tetragonal FeCuCa₂O₃S (space group P4/nmm) was studied in r2SCAN meta-GGA (remark: has imaginary modes), where its largest imaginary phonon frequency equals -91 1/cm, its maximum phonon frequency equals 738 1/cm and its highest long-wavelength LO phonon frequency ωLO equals 737 1/cm. Within r2SCAN+rVV10, triclinic NiS₂F₂ (space group P-1) (remark: has imaginary modes) is found to have a largest imaginary phonon frequency of -190 1/cm. Within r2SCAN+U, Mn2ScTaO6 (space group P21/c) (remark: has imaginary modes) is found to have a largest imaginary phonon frequency of -46 1/cm and a maximum phonon frequency of 789 1/cm. Within r2SCAN meta-GGA, Sr2CuInO3S (space group P4/nmm) (remark: has imaginary modes) is found to have a largest imaginary phonon frequency of -91 1/cm, a maximum phonon frequency of 733 1/cm and a highest long-wavelength LO phonon frequency ωLO of 686 1/cm. Within r2SCAN+rVV10, tetragonal In₂AuAgS₄ (space group I-42m) (remark: has imaginary modes) is found to have a largest imaginary phonon frequency of -33 1/cm. Mo2N (space group I41/amd) was studied in r2SCAN meta-GGA (remark: has imaginary modes), where its largest imaginary phonon frequency equals -56 1/cm and its maximum phonon frequency equals 630 1/cm. tetragonal HfBaN₂ (space group I-42d) was studied in r2SCAN meta-GGA (remark: has imaginary modes), where its largest imaginary phonon frequency equals -18 1/cm and its maximum phonon frequency equals 818 1/cm. Within r2SCAN+U, tetragonal VTaScO₆ (space group P4₂nm) (remark: has imaginary modes) is found to have a largest imaginary phonon frequency of -86 1/cm and a maximum phonon frequency of 840 1/cm.